Computed values

## O on N's site in a stack of monoclinic HfO$_2$(001) between TiN(111) electrodes, 0.8 Å from the outermost electrode plane at interface 1, site bonded to 6 Ti, 6.3×10¹³ cm⁻²
DFT (PBEsol) results
remark: one site in one model; the defect moves or rebonds away from this site; not checked against measurements
E$_f$ at the electrode's E$_F$ (O$_2$ and N$_2$ molecule references): -1.08 eV